[DFT-r2SCAN] the Σ17 (410)[001] symmetric tilt grain boundary in rock-salt TaC: shortest carbon-carbon distance = 3.03 Å, d_min(C-Ta) = 2.06 Å, shortest tantalum-tantalum distance = 3.01 Å